With harmonic transition-state theory on rev-vdW-DF2, we obtain for the reaction Mo(CH2CHCH2)Cp(CO)2* → MoCp(CO)2* + CH2CHCH2* on Mo(110) precovered with 1.7 (Cp) per nm² (slab cell with a surface area of 1.75 nm²) (remark: this method missed its lab check on clean surfaces' barriers; no saddle, as the path falls straight to the products; may be too fast, as any rise to the separated fragments isn't counted) a log10 of the reaction probability per collision from the gas (300 °C, if the layer doesn't block it) of 0.0.